First-principles data

Calculations on the monocation [La(OH)2(H2O)5]⁺ in water solution (distorted pentagonal bipyramidal, singlet) with B3LYP-D4/C-PCM with no outer waters yield a length of the O–H bond to the most positive H atom of 0.970 Å, a zero-point vibrational energy of 363.8 kJ mol⁻¹ and a lanthanum coordination number (CN) of 7.